Calculated properties

Crystal	Space group	Case	Method	Remark	Surface energy [J/m²]
cubic KRbCsSb	F-43m	(331)-oriented surface	r2SCAN+rVV10	perhaps lowered by a distortion	0.34
SrCo2Ga3Al6	P6/mmm	(0001) surface, no spin	r²SCAN	-	1.35
trigonal Sr2Na2N	P-3m1	(0001)-oriented surface	r2SCAN+rVV10	-	0.35
LN-type TiZnO3	-	(11-26)-oriented surface	r²SCAN	-	1.30
orthorhombic CdPtSc	Cmcm	(001)-oriented surface	r²SCAN	-	1.19
tetragonal Sn2Th2YS3	I4/mmm	(001)-oriented surface	r2SCAN+rVV10	-	0.86
rhombohedral TaCaN2	R-3m	(10-14)-oriented surface	GGA-PBEsol	-	1.03
NbW5B3	Ima2	(301) surface	r2SCAN+rVV10	-	3.81